With r²SCAN+rVV10, we obtain for a freestanding ZrO2 membrane with (010) faces and 6 cation layers, derived from the polar oIII polymorph (Pca2_1) (polar c axis, coverage of 1 HF per 27 Å² on each face) (remark: not checked against measurements) an average bond length in cation layer 1 from the surface (averaged over both surfaces) of 2.099 Å, an average bond length in cation layer 2 from the surface (averaged over both surfaces) of 2.149 Å and an average bond length in cation layer 3 from the surface (averaged over both surfaces) of 2.152 Å.